Calculated properties

MgTiNi4 (space group #216)
functional: LAK
density of states N(E) averaged over approximately E_F ± 0.2 eV: 0.737 states/eV per atom

HfZrGe2O8 (space group I-4m2), -3% biaxial strain in the (100) plane
functional: ωB97X
calculated VBM–CBM gap: 11.9 eV

Rb2PdS2 (space group #71), [100] axis strained uniaxially by -0.5%
functional: PBEsol
E_strain: 0.183 meV atom⁻¹
tension-positive uniaxial stress: -0.457 GPa

Ni3Pb (space group #194)
functional: EAM (force field)
remark: doubtful: it relaxed to a cell whose proportions differ from the given one's by over 8%
Hill shear modulus: 13.95 GPa
aggregate Young's modulus Y (VRH): 39.88 GPa
C11: 94.20 GPa
C12: 89.23 GPa
C13: 85.32 GPa
C33: 175.1 GPa

In4Se3S (space group #160), at a pressure of 2 GPa
functional: PET-MAD-S 1.6+D3(BJ) (machine-learned potential)
atomic volume: 27 A^3/atom

Pb4SnTe5 (space group #166)
functional: HSE06
density ρ: 7.719 g/cm^3
average nearest-neighbor distance: 3.235 angstrom
a: 4.585 angstrom
unit-cell edge length c: 56.20 angstrom
mean bond length between the Te site and its 6 nearest neighbours: 3.243 angstrom

CaPbC4N4S4 (space group C2)
functional: HSE06
atomic volume: 19 A^3/atom

MnFe2Rh (space group #139)
functional: r²SCAN
remark: doubtful: it relaxed to a cell whose proportions differ from the given one's by over 8%
minimum optical phonon frequency ω_min at the Γ point (imaginary modes negative): 136.9 cm^-1

V5Ge (space group #65)
functional: PET-OMat-S (machine-learned potential)
minimum optical phonon frequency ω_min at the Γ point (imaginary modes negative): 124.2 cm^-1

NbMoNiAl (space group F-43m)
functional: r²SCAN
density ρ: 7.748 g/cm^3
average nearest-neighbor distance: 2.673 angstrom
a: 6.174 angstrom
mean bond length between the Nb site and its 8 nearest neighbours: 2.673 angstrom

ScZr2Ga6 (space group P6/mmm)
functional: PET-OMat-S (machine-learned potential)
remark: doubtful: it relaxed to a cell whose proportions differ from the given one's by over 8%
atomic volume: 18 A^3/atom

alpha-Co (space group #194), +4.5% shear deformation between [1-100] and [0001]
functional: LDA
density of states N(E) averaged over approximately E_F ± 0.2 eV: 0.831 states/eV per atom
average electron speed at the Fermi level: 3.584 10⁵ m/s
spin polarization around the Fermi energy: -64.06 %
max. atomic spin moment m_s: 1.606 μB
E_strain: 7.654 meV atom⁻¹
shear stress: 5.255 GPa
observed: unstrained Co (P63/mmc): ordered moment 1.72 μB (for Co, 0 K, neutron diffraction)

Pd4Al3In5 (space group #215)
functional: PET-OMAD-S (machine-learned potential)
Hill shear modulus: 24.08 GPa
aggregate Young's modulus Y (VRH): 66.52 GPa
highest zone-center phonon frequency of the computed cell: 232.9 cm^-1
enthalpy of mixing ΔH_mix from the Fm-3m end members PdAl2 and PdIn2: 50.17 meV atom⁻¹
Poisson's ratio (Hill): 0.381
polycrystalline longitudinal sound velocity: 4.075 km/s

Hg2Zn4S3Se3 (space group #156), [0001] axis strained uniaxially by +1%
functional: HSE06
a: 4.035 angstrom
unit-cell edge length c: 20.08 angstrom
density ρ: 5.839 g/cm^3
average nearest-neighbor distance: 2.422 angstrom
minimum first-shell coordination distance d_min of Zn: 2.344 angstrom
maximum first-shell bond length around zinc: 2.481 angstrom

ZnRuGa (space group #47)
functional: PBEsol
resistivity ρ at 300 K: 7 μΩ-cm

Nb3B4 (space group Immm)
functional: MACE-MPA-0 (machine-learned potential)
minimum optical phonon frequency ω_min at the Γ point (imaginary modes negative): 194.8 cm^-1

Ce6Ga2ON (space group #225)
functional: MACE-MPA-0 (machine-learned potential)
ΔH_f: -1.1 eV/atom

W2GeSi (space group #225)
functional: r²SCAN
atomic volume: 15 A^3/atom

Sc3In2AlN6 (space group #164)
functional: r2SCAN+rVV10
ΔH_f: -1.3 eV/atom

Nb3W (space group #223)
functional: r²SCAN
atomic volume: 18 A^3/atom

Hg4Se3Te (space group #156)
functional: PET-MAD-S 1.6 (machine-learned potential)
atomic volume: 31 A^3/atom

PbSiS2Se2 (space group #5)
functional: PET-OMat-S (machine-learned potential)
ΔH_f: -0.3 eV/atom

TiMoGeC3 (space group #156), under biaxial strain of -1.6% in the (0001) plane
functional: r²SCAN
remark: without LO-TO splitting
highest optical phonon frequency at Γ: 773 cm^-1

In3Al2As5 (space group #160), at a pressure of 1 GPa
functional: HSE06
calculated VBM–CBM gap: 1.1 eV